Relaxed structures from a DFT study of one triplet O2 molecule in amorphous As2Se3

They can include metastable forms, forms that only their symmetry keeps from distorting, and reference structures, such as a clean host or a free molecule. Many lattices were held, and may come from another functional. Learned potentials proposed many of the starting structures, and made any amorphous part.

A cell of the film with one added O2 (42 As, 2 O and 63 Se atoms, net moment 2 μB), relaxed in r2SCAN+rVV10:
107
Lattice="14.1079 -0.1771 -0.0477 -0.1862 14.6482 0.2747 -0.0532 0.2652 14.6009" pbc="T T T"
As 2.908 4.81 0.099
As 3.191 11.619 0.395
Se 4.697 9.751 0.649
As 10.743 12.555 0.809
Se 0.062 6.164 0.948
As 9.669 6.181 0.856
Se 2.304 6.914 1.13
Se 2.695 0.377 1.361
Se 8.554 0.665 1.354
As 12.403 0.76 1.37
As 4.71 1.754 1.425
Se 12.482 11.163 1.693
Se 10.461 8.186 1.907
As 0.283 12.895 1.851
Se 6.315 6.388 1.98
Se 3.867 3.934 2.108
Se 8.844 11.551 2.095
Se 5.592 13.267 2.213
Se 1.767 11.024 2.267
Se 13.656 2.507 2.45
As 10.425 1.577 2.685
As 7.016 8.422 3.08
As 7.81 13.642 3.197
As 7.625 5.131 3.649
As 12.083 7.425 3.576
As 1.142 1.344 3.724
Se 11.139 5.214 3.711
Se 4.89 9.464 3.841
Se 0.046 13.731 4.096
As 4.237 13.397 4.22
Se 4.271 1.181 4.394
Se 3.122 6.819 4.582
Se 10.384 14.509 4.578
As 1.789 4.804 4.971
Se 7.622 7.128 5.017
As 6.573 1.748 5.129
Se 6.083 4.126 5.216
Se -0.144 10.449 5.216
Se 10.964 8.662 5.342
As 12.154 4.509 5.804
Se 0.117 2.052 5.859
As 2.171 10.542 5.947
Se 5.922 12.929 5.87
Se 9.434 2.706 6.001
Se -0.015 6.137 5.977
Se 5.267 9.276 6.133
O 12.829 13.685 6.457
As 12.982 8.688 6.683
As 10.866 0.955 6.797
As 3.81 7.416 6.816
Se 3.028 4.081 6.881
O 13.147 12.64 7.042
As 2.018 1.906 7.311
Se 10.845 5.804 7.39
As 10.725 11.497 7.449
Se 1.925 12.498 7.391
Se 6.31 1.463 7.522
As 4.603 14.23 7.477
Se 2.063 8.906 7.694
Se 8.413 10.764 7.676
As 9.538 3.914 8.148
Se 9 14.258 8.22
Se 12.012 9.838 8.598
Se 6.508 8.049 8.66
As 8.861 8.672 8.742
As 13.568 4.079 8.858
Se 11.133 2.4 9.067
Se 0.962 2.379 9.399
Se 0.969 6.192 9.383
Se 5.083 12.855 9.415
As 2.854 11.861 9.517
As 10.434 12.802 9.523
Se 12.473 14.138 9.622
Se 6.129 4.319 10.414
Se 3.805 7.166 10.395
Se 1.822 13.826 10.536
Se 9.29 5.93 10.737
Se 6.649 0.869 10.875
As 6.045 7.935 10.994
Se 8.849 9.638 10.963
As 13.774 12.647 10.977
Se 12.736 4.301 11.111
As 8.651 2.156 11.371
As 4.029 4.994 11.451
As 0.592 5.856 11.711
Se 5.348 10.132 11.697
As 7.69 13.512 11.658
Se 13.765 7.873 11.951
As 10.042 7.829 12.101
Se 9.73 0.16 12.204
As 13.249 1.263 12.225
As 7.453 5.317 12.198
Se 1.245 2.441 12.952
As 3.681 9.087 13.16
Se 1.937 10.768 13.19
Se 13.418 13.597 13.215
Se 8.22 3.382 13.444
As 2.689 0.622 13.488
Se 9.985 11.517 13.478
Se 4.635 2.036 13.554
Se 4.902 5.796 13.577
Se 6.547 13.166 13.796
Se 8.38 7.805 13.852
Se 11.794 2.163 13.956
Se 11.491 5.833 14.04
As 12.865 7.839 14.174
As 7.718 11.189 14.432

A cell of the film with one added O2 (42 As, 2 O and 63 Se atoms, net moment 2 μB), relaxed in r2SCAN+rVV10:
107
Lattice="14.5359 -0.3876 0.4641 -0.3827 14.5631 0.4318 0.491 0.4593 14.5734" pbc="T T T"
Se 4.67 6.053 0.393
As 1.564 10.457 0.483
Se 1.247 1.639 0.676
As 11.522 2.213 0.722
As 2.312 14.279 0.77
As 7.217 1.186 1.147
Se 1.461 8.131 1.165
Se 11.401 6.859 1.514
As 6.497 12.11 1.538
Se 8.759 12.993 1.484
Se 5.823 2.957 2.021
As 5.892 8.677 2.109
Se 1.935 4.881 2.348
As 12.697 8.746 2.337
Se 3.02 11.143 2.331
As 9.121 3.871 2.429
As 12.89 5.132 2.37
Se 7.672 7.121 2.647
Se 10.806 10.249 2.637
Se 5.483 14.019 2.632
As 2.15 2.441 2.74
As 4.237 5.562 2.709
As 12.64 11.862 2.878
Se 8.758 1.536 2.972
Se 11.334 3.647 3.476
Se 4.111 7.854 3.544
Se 6.548 10.602 3.451
Se 11.728 13.915 3.668
As 1.312 10.968 4.019
Se 0.16 2.32 4.079
Se 0.917 13.324 4.518
Se 13.36 8.227 4.595
As 6.949 6.597 4.898
As 1.169 4.103 5.395
As 11.359 7.116 5.378
Se 8.696 5.054 5.524
Se 10.236 0.316 5.742
Se 9.252 11.58 5.711
Se 8.018 8.58 5.792
Se 2.764 10.328 5.853
Se 3.22 2.856 5.976
As 4.876 12.663 5.979
As 12.15 14.023 6.049
Se 6.738 14.224 6.016
Se 12.468 5.072 6.11
Se 1.147 7.166 6.448
As 11.515 11.648 6.493
As 1.17 13.565 6.877
Se 10.073 2.275 6.986
Se 4.528 6.061 7.033
As 7.981 12.737 7.435
Se 3.459 14.061 7.375
Se 11.187 8.122 7.571
Se 6.019 11.249 7.609
As 1.62 11.295 7.712
Se 8.303 5.518 7.788
Se 14.054 9.771 7.799
Se 14.645 3.397 7.991
As 13.781 5.665 8.014
As 8.8 7.922 7.953
Se 5.631 2.401 8.129
As 2.537 6.641 8.306
As 3.308 3.189 8.363
As 5.71 7.369 8.697
Se 11.278 12.178 8.821
Se 3.656 8.735 8.91
As 9.842 1.11 9.092
Se 1.873 1.285 9.116
As 12.769 10.419 9.705
Se 12.12 1.598 9.785
Se 6.309 14.101 9.935
Se 5.435 5.525 10.221
As 7.847 10.955 10.22
As 6.385 1.782 10.333
Se 8.662 2.74 10.393
Se 14.328 11.868 10.918
O 12.497 7.062 11.017
As 1.739 9.496 10.991
As 0.862 2.272 11.132
Se 14.304 4.035 11.241
Se 9.862 10.146 11.324
Se 8.863 6.552 11.425
As 12.016 3.253 11.514
Se 6.458 9.364 11.469
Se 3.286 11.332 11.576
As 3.833 0.974 11.656
As 7.073 12.793 11.825
Se 2.922 3.24 11.874
Se 12.573 13.068 11.932
Se 2.666 7.599 12.094
As 6.6 6.206 12.192
O 12.107 7.056 12.181
Se 9.142 13.897 12.364
As 8.478 8.636 12.622
Se 6.836 3.964 12.979
Se 12.276 1.548 13.184
Se 1.668 14.294 13.248
Se 14.579 9.325 13.252
Se 5.176 0.908 13.693
Se 4.042 10.712 13.672
As 0.89 7.689 13.767
As 12.048 11.745 13.912
As 9.54 12.185 14.017
As 5.039 4.075 14.601
Se 10.178 4.14 14.678
Se 13.789 4.263 14.968
Se 13.099 13.403 15.289

A cell of the film with one added O2 (42 As, 2 O and 63 Se atoms, net moment 2 μB), relaxed in r2SCAN+rVV10:
107
Lattice="14.5359 -0.3876 0.4641 -0.3827 14.5631 0.4318 0.491 0.4593 14.5734" pbc="T T T"
Se 4.709 6.094 0.39
Se 1.379 1.869 0.549
As 1.438 10.489 0.721
As 2.3 14.404 0.669
As 7.258 1.15 1.07
Se 8.768 12.943 1.185
Se 1.631 8.17 1.377
As 6.487 12.094 1.4
Se 5.961 2.993 1.946
As 5.958 8.705 2.04
Se 11.301 6.563 2.208
As 9.359 3.621 2.313
As 13.035 4.838 2.378
Se 2.001 5.016 2.532
Se 7.842 7.234 2.505
As 12.717 8.526 2.495
Se 10.866 10.129 2.458
Se 2.884 11.266 2.538
Se 5.539 13.985 2.561
As 2.228 2.557 2.673
As 4.344 5.59 2.72
As 12.634 11.833 2.812
Se 8.764 1.363 2.947
Se 11.586 3.077 3.149
Se 6.586 10.65 3.35
Se 4.338 7.861 3.62
Se 11.646 13.819 3.669
Se 0.161 2.319 3.874
As 1.198 11.065 4.23
As 7.108 6.427 4.662
Se 13.241 8.545 4.85
Se 1.037 13.415 4.844
Se 8.953 4.921 5.028
As 1.113 3.884 5.473
As 11.303 7.216 5.487
Se 9.295 11.439 5.674
Se 12.46 5.109 5.882
Se 8.049 8.313 5.869
Se 2.604 10.22 6.008
As 12.151 13.938 6.04
Se 10.241 0.101 6.077
Se 2.985 2.423 6.072
As 4.704 12.68 6.124
Se 6.668 14.126 6.123
Se 1.109 6.943 6.543
As 11.56 11.573 6.527
Se 10.189 2.279 6.912
Se 4.498 6.102 6.931
As 1.085 13.443 7.232
Se 8.399 4.948 7.318
Se 5.961 10.975 7.262
As 7.924 12.483 7.382
Se 11.076 7.866 7.814
Se 14.287 3.098 7.859
As 13.629 5.429 7.949
As 1.455 11.089 7.911
As 8.687 7.298 7.951
Se 3.387 13.664 7.959
Se 5.47 2.317 8.093
Se 13.9 9.43 8.133
As 3.185 3.094 8.379
As 2.589 6.537 8.357
As 5.722 7.416 8.546
Se 11.349 12.235 8.805
Se 3.653 8.721 8.941
As 10.393 1.942 9.309
Se 1.69 1.342 9.374
Se 11.324 4.171 9.544
Se 8.237 10.06 9.596
As 12.525 10.363 9.849
Se 6.757 14.176 9.86
Se 5.632 5.582 10.089
As 6.4 1.755 10.244
Se 8.466 3.054 10.254
Se 0.329 4.943 10.611
As 6.165 10.76 10.639
Se 14.224 11.698 10.993
As 1.878 9.407 11.161
As 1.047 2.735 11.31
As 3.862 0.987 11.542
Se 8.935 6.747 11.531
Se 3.349 3.391 11.64
As 12.491 4.367 11.694
As 8.963 9.179 11.753
Se 3.133 11.469 11.762
As 6.803 12.9 11.885
Se 9.21 12.775 11.954
Se 12.621 13.092 11.98
As 6.63 6.386 12.141
Se 3.067 7.704 12.318
Se 12.334 2.096 12.382
Se 6.785 9.567 12.712
Se 6.921 4.101 12.879
O 11.79 7.505 13.102
Se 1.572 14.564 13.176
Se 14.721 9.079 13.434
Se 5.196 0.889 13.604
O 11.27 8.344 13.834
Se 3.914 11.026 13.896
As 12.167 11.666 13.902
As 1.263 7.569 13.965
As 9.62 11.707 14.087
Se 10.177 3.848 14.5
As 5.155 4.118 14.541
Se 13.819 4.371 14.705
As 12.198 2.571 14.8
Se 12.994 13.436 15.271

A cell of the film with one added O2 (42 As, 2 O and 63 Se atoms, net moment 2 μB), relaxed in r2SCAN+rVV10:
107
Lattice="14.5359 -0.3876 0.4641 -0.3827 14.5631 0.4318 0.491 0.4593 14.5734" pbc="T T T"
As 1.471 10.415 0.418
Se 1.306 1.81 0.626
As 2.266 14.355 0.869
As 7.256 1.15 1.149
Se 1.497 8.094 1.13
As 6.522 12.111 1.492
Se 8.806 12.948 1.453
Se 11.393 6.805 1.598
Se 5.865 2.949 1.967
As 5.913 8.679 2.013
Se 2.916 11.177 2.241
As 12.935 5.054 2.287
As 12.764 8.717 2.287
As 9.191 3.802 2.443
Se 1.893 5.018 2.531
Se 7.743 7.161 2.502
Se 10.887 10.253 2.573
As 2.131 2.572 2.736
As 4.243 5.567 2.664
Se 5.56 13.982 2.674
As 12.666 11.946 2.751
Se 8.749 1.491 3.021
Se 11.455 3.421 3.286
Se 6.469 10.599 3.398
Se 4.197 7.852 3.5
Se 11.7 13.909 3.697
Se 0.075 2.368 3.963
As 1.344 11.212 4.064
Se 13.462 8.298 4.548
As 7.059 6.539 4.739
Se 1.659 13.539 4.662
O 5.721 3.568 5.075
Se 8.945 5.144 5.308
As 11.415 7.222 5.31
O 6.639 2.84 5.454
As 1.129 3.857 5.568
Se 9.186 11.615 5.631
Se 7.987 8.558 5.707
Se 2.713 10.172 5.796
Se 10.283 0.226 6.012
Se 12.46 5.128 5.981
As 12.154 13.906 6.083
Se 2.857 2.256 6.232
Se 6.649 14.186 6.214
As 4.788 12.628 6.304
Se 1.078 6.998 6.508
As 11.446 11.535 6.455
Se 4.452 5.941 6.92
Se 10.419 2.333 7.003
As 1.209 13.449 7.022
As 7.991 12.635 7.477
Se 8.377 5.413 7.567
Se 11.134 8.095 7.557
Se 13.922 9.679 7.678
As 1.548 11.084 7.666
Se 6.061 11.105 7.702
As 8.74 7.829 7.86
Se 14.306 3.198 7.977
As 13.659 5.54 8.017
Se 3.39 13.627 8.048
Se 5.358 2.22 8.293
As 2.547 6.514 8.307
As 3.037 2.94 8.546
As 5.702 7.261 8.523
Se 3.676 8.638 8.829
Se 11.198 12.033 8.791
As 10.445 1.892 9.392
Se 1.546 1.173 9.469
As 12.7 10.276 9.641
Se 11.289 4.13 9.707
Se 6.441 14.009 9.913
Se 5.534 5.413 10.05
As 7.904 10.871 10.202
Se 8.419 2.903 10.264
As 6.334 1.613 10.399
Se 0.277 4.73 10.778
Se 14.277 11.747 10.841
As 1.764 9.373 10.941
Se 6.405 9.316 11.343
As 0.934 2.493 11.445
Se 9.86 10.042 11.402
Se 8.849 6.555 11.496
Se 3.15 11.339 11.53
As 3.841 0.785 11.704
Se 3.229 3.171 11.772
As 7.132 12.706 11.806
Se 12.571 13.039 11.818
As 12.455 4.296 11.871
As 6.547 6.131 12.098
Se 2.876 7.597 12.069
Se 9.2 13.81 12.309
Se 12.148 2.055 12.619
As 8.349 8.616 12.654
Se 6.77 3.887 12.895
Se 14.554 9.014 13.17
Se 1.598 14.327 13.375
Se 3.959 10.751 13.615
Se 5.175 0.756 13.745
As 1.087 7.51 13.724
As 12.103 11.792 13.848
As 9.58 12.124 13.987
As 5.024 4.012 14.572
Se 10.073 4.087 14.647
Se 13.761 4.251 14.814
Se 5.093 6.459 14.894
As 11.971 2.632 15.005
Se 12.952 13.573 15.214

A cell of the film with one added O2 (42 As, 2 O and 63 Se atoms, net moment 2 μB), relaxed in r2SCAN+rVV10:
107
Lattice="14.5359 -0.3876 0.4641 -0.3827 14.5631 0.4318 0.491 0.4593 14.5734" pbc="T T T"
Se 4.569 5.958 0.438
As 11.528 2.113 0.504
As 1.538 10.42 0.468
Se 1.291 1.585 0.67
As 2.349 14.208 0.834
Se 1.473 8.085 1.143
As 7.234 1.128 1.242
Se 11.363 6.732 1.609
As 6.393 12.061 1.579
Se 8.674 12.883 1.564
Se 5.885 2.944 2.085
As 5.82 8.584 2.1
As 12.692 8.662 2.311
Se 3.013 11.083 2.309
Se 1.855 4.811 2.421
As 12.915 5.019 2.377
As 9.2 3.758 2.483
Se 7.629 7.042 2.577
Se 10.79 10.164 2.593
Se 5.407 13.998 2.679
As 2.121 2.368 2.776
As 4.162 5.478 2.769
As 12.548 11.885 2.802
Se 8.753 1.453 3.095
Se 11.438 3.392 3.389
Se 6.509 10.498 3.444
Se 4.081 7.769 3.593
Se 11.542 13.834 3.726
As 1.272 10.875 3.971
Se 0.137 2.173 4.124
Se 0.703 13.196 4.438
Se 13.362 8.232 4.585
As 6.984 6.469 4.848
As 11.362 7.105 5.347
As 1.031 4.072 5.38
Se 8.756 4.952 5.469
Se 9.23 11.446 5.647
Se 8.048 8.479 5.683
As 4.864 12.537 5.744
Se 2.707 10.323 5.848
Se 3.227 3.082 5.891
Se 6.776 14.042 5.874
Se 12.467 5.059 6.066
As 12.091 13.866 6.086
Se 10.26 0.218 6.159
Se 1.153 7.077 6.4
As 11.469 11.479 6.503
As 1.196 13.628 6.732
Se 3.516 14.158 6.946
Se 4.591 6.123 7.024
Se 10.583 2.299 7.173
Se 5.868 11.093 7.45
As 7.862 12.492 7.357
Se 11.193 8.085 7.544
Se 8.337 5.474 7.721
As 1.627 11.399 7.691
Se 14.094 9.821 7.81
As 8.794 7.88 7.873
Se 5.628 2.429 7.971
Se 14.564 3.343 8.002
As 13.763 5.621 8.002
As 3.343 3.214 8.31
As 2.555 6.6 8.264
O 13.419 0.16 8.575
As 5.693 7.434 8.734
Se 11.135 11.958 8.831
Se 3.596 8.734 8.902
Se 1.974 1.28 8.981
O 13.089 0.791 9.578
As 10.371 1.972 9.59
Se 7.193 14.404 9.623
As 12.745 10.317 9.727
Se 11.409 4.151 9.833
As 6.435 1.76 10.13
Se 5.412 5.548 10.205
As 7.878 10.87 10.156
Se 8.399 3.175 10.3
Se 0.438 4.599 10.798
As 1.693 9.453 10.975
Se 14.171 11.867 10.977
As 1.1 2.28 11.053
Se 9.802 10.098 11.405
Se 8.774 6.593 11.537
Se 6.385 9.469 11.51
As 7.124 12.933 11.509
Se 3.185 11.331 11.551
As 3.955 0.602 11.671
Se 3.289 2.949 11.773
As 12.638 4.214 11.947
Se 12.277 12.922 11.912
Se 2.716 7.612 12.071
As 6.507 6.154 12.25
Se 9.132 13.81 12.491
Se 12.294 1.979 12.719
As 8.339 8.665 12.717
Se 6.703 3.875 12.967
Se 14.513 9.19 13.241
Se 1.678 14.188 13.338
Se 3.999 10.728 13.63
Se 5.261 0.659 13.723
As 0.939 7.606 13.747
As 11.913 11.656 13.959
As 9.4 12.051 14.104
As 5.008 3.987 14.697
Se 10.139 4.048 14.695
Se 13.844 4.154 14.973
Se 12.868 13.446 15.226

A cell of the film with one added O2 (42 As, 2 O and 63 Se atoms, net moment 2 μB), relaxed in r2SCAN+rVV10:
107
Lattice="14.5359 -0.3876 0.4641 -0.3827 14.5631 0.4318 0.491 0.4593 14.5734" pbc="T T T"
Se 4.533 5.907 0.411
As 1.469 10.467 0.397
Se 0.997 1.919 0.549
As 1.866 14.398 0.993
Se 8.855 12.982 1.117
Se 1.479 8.158 1.151
As 7.217 1.185 1.326
As 6.579 12.112 1.279
Se 11.281 6.856 1.582
As 5.937 8.565 1.867
Se 5.752 2.884 2.199
Se 2.896 11.271 2.218
As 12.854 5.135 2.252
As 12.676 8.738 2.276
As 9.171 3.808 2.506
Se 1.655 5.147 2.469
Se 7.716 7.024 2.469
Se 10.821 10.304 2.482
As 1.902 2.697 2.616
As 4.035 5.587 2.735
As 12.599 11.978 2.782
Se 5.758 13.816 2.768
Se 8.752 1.507 3.147
Se 6.62 10.521 3.134
Se 11.449 3.453 3.282
Se 4.204 7.914 3.439
Se 11.586 13.9 3.752
As 1.304 11.175 4.02
Se 14.516 1.981 4.48
Se 13.31 8.321 4.558
As 6.92 6.456 4.686
Se 1.508 13.497 4.679
Se 8.732 4.99 5.333
As 11.311 7.155 5.302
As 1.154 3.819 5.562
Se 7.854 8.47 5.662
Se 2.695 10.158 5.744
Se 9.147 11.536 5.663
Se 12.425 5.102 5.967
Se 10.261 0.173 6.131
As 12.107 13.854 6.125
Se 2.84 2.175 6.218
As 4.749 12.635 6.277
Se 6.627 14.178 6.321
Se 1.083 6.996 6.4
As 11.414 11.477 6.473
Se 4.438 5.835 6.93
Se 10.514 2.305 7.04
As 1.122 13.363 7.045
Se 11.031 8.074 7.521
As 7.93 12.528 7.512
Se 8.275 5.378 7.601
As 1.519 10.995 7.641
Se 5.972 11.049 7.64
Se 13.889 9.528 7.735
As 8.64 7.795 7.818
Se 14.362 3.239 7.994
As 13.676 5.572 7.96
Se 3.318 13.53 8.054
Se 5.344 2.071 8.234
As 2.494 6.472 8.239
As 3.053 2.853 8.527
As 5.658 7.092 8.602
Se 3.662 8.55 8.818
Se 11.177 11.961 8.815
As 10.409 1.947 9.443
Se 1.554 1.111 9.471
Se 11.293 4.175 9.676
As 12.696 10.232 9.677
Se 6.514 13.948 9.95
Se 8.316 2.971 10.121
Se 5.323 5.262 10.137
As 7.809 10.702 10.194
As 6.319 1.572 10.367
Se 0.286 4.689 10.787
Se 14.395 11.666 10.754
As 1.78 9.347 10.943
Se 9.787 9.736 11.227
As 0.904 2.428 11.43
Se 6.32 9.197 11.404
Se 8.655 6.313 11.462
Se 3.199 11.308 11.507
Se 3.187 3.087 11.85
As 12.458 4.331 11.842
As 7.328 12.643 11.792
As 3.812 0.705 11.895
Se 12.963 13.142 11.871
Se 9.62 13.346 11.859
Se 2.853 7.569 12.11
As 6.38 5.959 12.178
Se 12.062 2.107 12.608
As 8.302 8.413 12.603
O 8.767 1.278 12.78
O 7.687 0.683 12.902
Se 6.609 3.742 13.045
Se 14.57 9.052 13.172
Se 1.459 14.277 13.398
Se 3.968 10.755 13.617
As 1.063 7.547 13.764
As 9.834 11.97 13.822
As 12.384 11.85 13.85
Se 4.904 0.698 14.076
Se 9.977 4.09 14.697
As 4.92 3.907 14.773
Se 13.667 4.343 14.777
As 11.919 2.681 14.996
Se 12.949 13.684 15.287

A cell of the film with one added O2 (42 As, 2 O and 63 Se atoms, net moment 2 μB), relaxed in r2SCAN+rVV10:
107
Lattice="14.5359 -0.3876 0.4641 -0.3827 14.5631 0.4318 0.491 0.4593 14.5734" pbc="T T T"
Se 4.538 5.908 0.413
As 1.478 10.455 0.402
Se 1.016 1.908 0.551
As 1.889 14.389 0.984
Se 8.853 12.983 1.119
Se 1.486 8.144 1.151
As 7.213 1.18 1.316
As 6.582 12.101 1.275
Se 11.293 6.855 1.596
As 5.939 8.565 1.876
Se 5.753 2.881 2.194
Se 2.901 11.257 2.225
As 12.855 5.126 2.27
As 12.688 8.737 2.292
As 9.159 3.799 2.501
Se 1.676 5.128 2.485
Se 7.718 7.025 2.476
Se 10.833 10.305 2.488
As 1.912 2.676 2.626
As 4.055 5.582 2.74
Se 5.739 13.814 2.744
As 12.602 11.988 2.796
Se 8.748 1.495 3.139
Se 6.623 10.523 3.141
Se 11.436 3.451 3.291
Se 4.205 7.91 3.448
Se 11.573 13.906 3.757
As 1.288 11.128 4.008
Se 14.509 1.971 4.471
Se 13.309 8.32 4.579
As 6.928 6.458 4.695
Se 1.379 13.463 4.66
Se 8.736 4.987 5.341
As 11.308 7.155 5.313
As 1.124 3.83 5.556
Se 7.88 8.47 5.655
Se 9.171 11.521 5.659
Se 2.689 10.16 5.75
Se 12.414 5.098 5.984
Se 10.253 0.174 6.143
As 12.104 13.871 6.127
Se 2.838 2.209 6.198
As 4.752 12.622 6.222
Se 6.637 14.158 6.28
Se 1.078 6.99 6.408
As 11.434 11.488 6.484
Se 4.439 5.848 6.928
As 1.109 13.356 7.04
Se 10.496 2.305 7.056
Se 11.033 8.078 7.531
As 7.922 12.509 7.489
Se 8.274 5.384 7.607
Se 5.959 11.032 7.594
As 1.525 11.001 7.653
As 8.641 7.801 7.821
Se 13.901 9.517 7.773
Se 14.35 3.234 8.001
As 13.67 5.568 7.973
Se 3.328 13.57 7.975
Se 5.345 2.087 8.217
As 2.495 6.47 8.243
As 3.052 2.87 8.512
As 5.654 7.104 8.603
Se 3.654 8.554 8.824
Se 11.181 11.97 8.823
Se 1.559 1.119 9.452
As 10.391 1.951 9.459
Se 11.289 4.174 9.694
As 12.694 10.242 9.701
Se 6.564 13.979 9.92
Se 8.305 2.993 10.128
Se 5.324 5.271 10.136
As 7.794 10.706 10.191
As 6.317 1.581 10.351
Se 0.286 4.69 10.792
Se 14.396 11.674 10.769
As 1.766 9.346 10.949
Se 9.777 9.746 11.215
As 0.91 2.425 11.418
Se 6.315 9.208 11.421
Se 8.655 6.325 11.466
Se 3.188 11.302 11.512
Se 3.191 3.085 11.841
As 7.33 12.665 11.775
As 3.813 0.702 11.881
As 12.461 4.322 11.858
Se 12.969 13.155 11.882
Se 9.628 13.346 11.861
Se 2.846 7.564 12.104
As 6.38 5.967 12.179
Se 12.074 2.097 12.621
As 8.304 8.424 12.608
O 8.774 1.294 12.771
O 7.699 0.692 12.89
Se 6.613 3.748 13.04
Se 14.561 9.045 13.181
Se 1.464 14.277 13.395
Se 3.971 10.745 13.615
As 1.062 7.538 13.764
As 9.836 11.973 13.824
As 12.387 11.861 13.859
Se 4.918 0.694 14.055
Se 9.983 4.08 14.694
As 4.924 3.911 14.768
Se 13.674 4.334 14.795
As 11.924 2.674 15.01
Se 12.956 13.691 15.298

A cell of the film with one added O2 (42 As, 2 O and 63 Se atoms, net moment 2 μB), relaxed in r2SCAN+rVV10:
107
Lattice="14.635 -0.0197 0.0833 -0.0248 14.6683 -0.4297 0.09 -0.4382 14.8518" pbc="T T T"
Se 5.581 11.801 -0.249
As 2.029 4.807 -0.092
As 10.567 9.541 0.075
Se 4.062 5.973 0.548
Se 2.535 13.722 0.484
As 3.339 11.447 0.57
Se 11.928 11.444 0.58
Se 13.746 9.96 0.829
Se 7.499 0.429 1.087
As 6.983 10.486 1.253
As 9.148 13.415 1.277
As 10.349 1.853 1.788
Se 12.716 6.484 1.776
As 10.321 6.588 1.973
Se 12.428 3.06 2.101
Se 6.074 3.391 2.233
Se 0.988 7.873 2.264
Se 0.37 1.109 2.405
Se 10.137 8.98 2.395
As 13.346 8.602 2.801
As 1.987 14.188 2.775
Se 7.979 12.017 2.855
Se 0.618 12.182 2.902
Se 10.492 -0.02 3.342
As 7.103 1.446 3.264
Se 6.872 7.218 3.269
Se 2.83 3.164 3.494
Se 5.282 -0.101 3.627
As 2.199 9.256 3.863
As 4.886 4.233 4.171
Se 10.241 5.753 4.23
Se 14.348 4.777 4.414
As 12.595 3.126 4.492
As 13.835 0.957 4.585
As 7.831 5.55 4.716
Se 12.442 11.958 4.778
As 7.624 8.848 4.918
Se 3.106 7.3 4.955
As 0.156 12.089 5.251
As 4.115 0.878 5.488
As 1.571 3.813 5.494
Se 0.643 9.721 5.639
Se 5.683 10.029 5.66
Se 5.702 2.705 5.888
Se 11.122 8.72 6.082
Se 0.684 1.7 6.237
Se 9.346 11.834 6.215
Se 8.372 0.567 6.536
As 9.648 2.665 6.503
Se 4.899 13.715 6.473
Se 7.813 7.098 6.597
As 3.982 8.656 6.753
As 11.519 10.984 6.784
As 11.942 0.058 7.027
As 12.436 5.521 7.52
As 9.717 13.864 7.52
As 12.707 7.949 7.731
Se 8.412 4.096 8.034
Se 5.187 6.937 7.965
Se 11.314 2.139 8.134
Se 0.099 5.26 8.196
Se 3.44 13.545 8.313
Se 13.368 13.915 8.337
As 3.627 4.281 8.381
As 6.794 2.417 8.734
Se 5.566 10.917 8.886
As 7.534 9.53 9.145
Se 3.159 6.478 9.265
Se 11.421 6.72 9.338
As 7.227 13.857 9.355
Se 2.207 2.656 9.547
As 14.55 3.326 9.727
As 9.217 11.268 9.843
Se 5.478 4.074 9.929
As 4.967 0.221 10.104
Se 1.828 9.634 10.155
As 11.743 13.786 10.151
Se 8.023 1.372 10.523
As 12.52 10.315 10.585
Se 7.679 6.471 10.996
As 0.407 7.794 10.977
Se 4.926 11.288 11.123
O 1.057 0.052 11.229
Se 6.774 8.647 11.231
Se 10.289 9.748 11.339
Se 8.053 12.768 11.343
Se 12.358 1.192 11.636
Se 12.993 12.412 11.665
Se 10.121 4.548 11.935
As 3.496 9.423 11.853
Se 14.461 4.19 12.022
As 2.068 4.976 12.288
Se 4.479 -0.154 12.41
O 0.966 -0.104 12.442
Se 13.439 9.013 12.368
As 4.067 2.21 12.643
As 9.102 6.527 12.907
Se 1.524 7.229 13.031
As 10.415 1.354 13.066
Se 2.267 10.921 13.309
As 5.613 5.176 13.457
Se 6.206 2.856 13.566
Se 11.065 3.542 13.854
Se 8.574 10.139 14.236
Se 2.703 2.057 14.624
Se 7.561 5.872 14.672
Se 11.454 0.144 14.857
